{"compound": "chromium vanadate", "space_group": "No. 113", "method": "PBE+U", "density [g/cm3]": 4.58}